With r2SCAN + transition-state theory with a kT/h prefactor, we obtain for a threefold-coordinated Ga with a dangling bond, bonded to two As and one O, near the interface of Al<sub>2</sub>O<sub>3</sub> on the cation-terminated In<sub>0.5</sub>Ga<sub>0.5</sub>As(001) surface (0.5 Å into the In0.5Ga0.5As from interface 1, the upper cation-terminated (001) face of In0.5Ga0.5As against Al2O3, total charge 0, reaction: Ga-H → bare Ga + H in a nearby bond) (remark: one path at one site in one model; the bonds that change differ from those named; the products have a lower arrangement; not checked against measurements) a log10(k<sub>rev</sub>/s⁻¹) with zero-point energy correction at 125 °C of 9.1 and a log10(k<sub>rev</sub>/s⁻¹) with zero-point energy correction at 400 °C of 10.9.